Simulation summary

SrCaI<sub>2</sub>Br<sub>2</sub> (C2/m); r²SCAN+rVV10; density 3.82 g/cm³; energy above competing phases 42 meV/atom; cohesive energy 3.77 eV/atom
KLiHfTe<sub>3</sub> (Pnma); r2SCAN meta-GGA; magnetic moment 0.00 μB/atom
Mg<sub>2</sub>RuH<sub>6</sub> (R-3); r2SCAN meta-GGA; formation energy -0.40 eV/atom
NaPa<sub>3</sub>O<sub>8</sub> (Pm-3m); r²SCAN+rVV10; density 9.23 g/cm³; energy above competing phases -119 meV/atom; cohesive energy 7.45 eV/atom
Sc2HfSe4 (Cmmm), wavelength: 633, thickness: 200; PBEsol, for the best-conducting or the mean polarisation; energy of the lowest plasmon for the best-conducting or the mean polarisation 18.92 eV
Y<sub>2</sub>Cu<sub>2</sub>Al (Cmmm); r2SCAN meta-GGA; spin polarisation of the current, negative for the minority spin 0.0 %
Tc<sub>3</sub>Pt<sub>4</sub>B<sub>2</sub> (R-3m); DFT (PBEsol); volume 12.7 Å³/atom
Rb<sub>2</sub>Ba<sub>2</sub>SnSe (R-3m), temperature: 600; PET-OMat, anharmonic (SCPH), on a structure that the potential relaxed and DFT didn't; lowest static frequency in the superlattice at 600 K by SCPH in a learned potential 20 cm⁻¹; static frequency of the softest mode that doubles the cell at 600 K by SCPH in a learned potential 24 cm⁻¹; static frequency of the lowest optical mode at Γ at 600 K by SCPH in a learned potential 40 cm⁻¹; static frequency of the lowest optical mode at Γ, if it's polar, at 600 K by SCPH in a learned potential 40 cm⁻¹; anharmonicity σ, with zero-point motion, at 600 K by SCPH in a learned potential 0.44; volume at 600 K by SCPH in a learned potential 49.34 Å³ per atom
Ti<sub>4</sub>NbC<sub>4</sub>N (R-3m); DFT (PBEsol); logarithmic mean energy of the phonons that couple 43.2 meV; London penetration depth without defects 46 nm; coherence length without defects 519 nm; spread of the superconducting gap over the Fermi surface 41 %; product of λ and the phonons' mean square energy 1182 meV²
Cs2Sr2W3O12 (C2); r²SCAN, of the electrons alone, at long wavelengths; refractive index 1.657; birefringence 0.029
Cd3SCl4 (P-3m1); PBE+D3; volume 23.8 Å³/atom
NaZr<sub>2</sub>AsTe<sub>2</sub> (R-3m); PBEsol with the coupling to phonons; Sommerfeld coefficient γ 5.88 mJ/(mol K²)